Calculated properties

[TM] Cs3WO8 [I-42m, No. 121]: reflectance at 589 nm = 8.252 %, refractive index at 589 nm = 1.806, extinction coefficient at 589 nm = 0.002, refractive index at 193 nm = 2.063, extinction coefficient at 193 nm = 0.837
[r2SCAN] MnTl12 [Im-3]: reflectance at 589 nm = 78.63 %, refractive index at 589 nm = 1.724, extinction coefficient at 589 nm = 4.986, refractive index at 193 nm = 0.590, extinction coefficient at 193 nm = 1.639
[HSE06+BSE] Sr2SeI2 [P-3m1, No. 164]: reflectance at 589 nm = 15.45 %, refractive index at 589 nm = 2.295
[LAK] MgPd5Sn [P4/mmm, No. 123]: reflectance at 589 nm = 57.45 %, refractive index at 589 nm = 2.616, extinction coefficient at 589 nm = 3.394, refractive index at 193 nm = 1.055, extinction coefficient at 193 nm = 1.424
[r2SCAN] Ti4S2Se5Te [P3m1], on the lattice of Zr4S2Se5Te: reflectance at 589 nm = 38.10 %, refractive index at 589 nm = 3.208, extinction coefficient at 589 nm = 1.739, refractive index at 193 nm = 1.201, extinction coefficient at 193 nm = 1.110
[AM05] MnFe3N4 [P-43m, No. 215]: reflectance at 589 nm = 67.07 %, refractive index at 589 nm = 3.144, extinction coefficient at 589 nm = 4.584, refractive index at 193 nm = 1.252, extinction coefficient at 193 nm = 1.706
[r2SCAN] Ag3CuBr8 [R-3m], at 4 GPa: reflectance at 589 nm = 31.99 %, refractive index at 589 nm = 1.195, extinction coefficient at 589 nm = 1.487, refractive index at 193 nm = 2.242, extinction coefficient at 193 nm = 0.645
[PBEsol] HfTaGaC [P-3m1]: reflectance at 589 nm = 48.74 %, refractive index at 589 nm = 3.539, extinction coefficient at 589 nm = 2.648, refractive index at 193 nm = 2.049, extinction coefficient at 193 nm = 2.174